Calculated properties

MoTaC in P4/nmm, no. 129 by r2SCAN -> average partial charge on tantalum by Bader partitioning 1.81 e, average partial charge on molybdenum by Bader partitioning 0.11 e, average partial charge on carbon by Bader partitioning -1.93 e
C12H11Cl2MnN5O in Cc, no. 9 by r2SCAN+rVV10 -> electron effective mass m_n* (density of states) 2.3 m_e, effective density of states at the conduction band edge at 300 K 9e+19 cm⁻³, energy separation to the next conduction band of the same spin 0.00 eV, ΔE from CBM to opposite-spin CBM 0.15 eV, effective hole mass 19 m_e, hole density-of-states effective mass 11 m_e
Ir3La3Si7 in Amm2, no. 38 by r2SCAN -> Drude plasma energy ħΩ_p 3.43 eV, Fermi-surface rms average of v_F 4.58 ×10⁵ m/s, ρ_0 × λ 20.6 ×10⁻¹⁶ Ω m², lowest plasma frequency ω_p 1.79 eV, maximum Drude plasma frequency 4.04 eV, product of resistivity and electron mean free path along the most favourable axis 14.9 ×10⁻¹⁶ Ω m²
Y2CuIn in P4/mmm by r2SCAN -> Y 4d orbital occupancy per atom 2.1, yttrium 4d band centre (filled states only, Fermi level at zero) -1.99 eV, Cu 3d orbital occupancy per atom 9.7, copper 3d band centre (filled states only, Fermi level at zero) -3.16 eV, In 5s orbital occupancy per atom 1.2, indium 5s band centre (filled states only, Fermi level at zero) -5.80 eV
TiCu3LiS4 in P-43m, no. 215 by r2SCAN -> electric field gradient V_zz at S -4.00 ×10²¹ V/m², S quadrupolar asymmetry parameter η_Q 0.00, unsigned quadrupole coupling constant (QCC) of S 6.72 MHz, highest S NQR frequency 3.36 MHz
CeTl4S4 in C2/m, no. 12 by r2SCAN+rVV10 -> in-plane electron effective mass 29 m_e, electron effective mass m_n* (density of states) 30 m_e, effective density of states at the conduction band edge at 300 K 4e+21 cm⁻³, energy offset of the second conduction band from the first 0.00 eV, effective hole mass 1.2 m_e, intralayer hole effective mass 1.2 m_e
AlTi3N in Cmcm, no. 63 by r2SCAN -> interband part of Im ε(ω) at a photon energy of 0.5 eV 38, interband part of Im ε(ω) at a photon energy of 0.75 eV 27, interband part of Im ε(ω) at a photon energy of 1 eV 20, interband part of Im ε(ω) at a photon energy of 1.25 eV 20, interband part of Im ε(ω) at a photon energy of 1.5 eV 23, interband part of Im ε(ω) at a photon energy of 2 eV 20
Sr2Zn2Sn in C2/m by r2SCAN -> unscreened intraband plasma energy 2.42 eV, minimum unscreened plasma energy over polarizations 1.65 eV, lowest plasmon frequency 10.90 eV, solar absorptance at zero transmittance 48 %, visible transmittance T_vis at a film thickness of 10 nm 27 %, energy width ΔE of the hyperbolic window 0.00 eV
AgSe4 in P21/c by r2SCAN+rVV10 -> volume-normalized absorption cross section of a small nanosphere in water (400–700 nm) 39 μm²/μm³, volume-normalized absorption cross section of a small nanosphere in water (700–1350 nm) 6.1 μm²/μm³
GaPd5Y in P4/mmm, no. 123 by r2SCAN -> volume-normalized absorption cross section of a small nanosphere in water (400–700 nm) 13 μm²/μm³, volume-normalized absorption cross section of a small nanosphere in water (700–1350 nm) 6.3 μm²/μm³
InTe2 in Cmcm, no. 63 by r2SCAN+rVV10 (remark: elastically unstable) -> elastic stiffness C44 -18.3 GPa, elastic stiffness C55 18.6 GPa, elastic stiffness C66 10.9 GPa
IrCuAgO4 in Imma, no. 74, 193Ir Mössbauer resonance by r2SCAN -> Ir IS vs. Ir metal -0.22 mm/s